## triclinic C₁₆H₃₈Br₂N₂O₂ in P-1
r2SCAN+rVV10 results
computed direct band gap: 5.71 eV

## tetragonal ScTaIr₆ in P4/mmm
r2SCAN results
modulus of rigidity (G): 172 GPa
modulus of elasticity in tension: 434 GPa
Poisson coefficient: 0.26
volumetric mass density: 19.2 g/cm³
incompressibility K: 301 GPa
universal anisotropy: 0.57